Simulation summary

According to PBEsol at r2SCAN's lattice, substitutional N adjacent to a vacancy in cubic carbon (space group Fd-3m, #227) (charge state -1, C_3v symmetry) has a mean N–C distance (defect N to 3 C neighbours) of 1.472 Å.